Calculated properties

r2SCAN+rVV10 run on bare (010) surface of NiSi (space group Pnma, b < a and b < c), surface Ni atom (bonded to 4 Si, and to Cl of the adsorbate; 0.1 Å above the adsorbate-free surface's top heavy atom) beside reacted PCl3 (split into Cl2P (on Ni and Si) and Cl (on Si)), coverage = 0.89/nm2 (remark: the thin slab distorts; the surface is metastable, as it has a lower form; other products may be lower) finished: minimum bond distance r_min(Ni–Si) = 2.23 angstrom, longest Ni–Si bond length = 2.37 angstrom, Ni–Cl(ads) bond length = 2.50 angstrom